Computed values

With GGA-PBE, we obtain for rhombohedral LaCr3O6 (lanthanum chromium oxide) (R3, #146) a volume of 11 Å³ per atom.